Calculated properties

Formula	Case	Method	Result
[TeOF₃(OH)₂]⁻(aq)	singlet octahedral complex	ωB97M-V/SMD//B3LYP-D4 with no outer waters	IAO net charge q(Te) 2.90 e; average intrinsic atomic orbital (IAO) charge per F ligand -0.63 e; average OH ligand charge (IAO) -0.46 e; q_IAO(O_oxo) -1.08 e; partial charge on the most positive H atom from intrinsic atomic orbital analysis 0.419 e
aqueous [TeO2F3(OH)]²⁻	octahedral, singlet	ωB97M-V/SMD//B3LYP-D4 with no outer waters	IAO net charge q(Te) 2.83 e; average intrinsic atomic orbital (IAO) charge per F ligand -0.68 e; average oxo ligand charge (IAO) -1.13 e; IAO fragment charge of the hydroxido ligand -0.54 e; partial charge on the most positive H atom from intrinsic atomic orbital analysis 0.402 e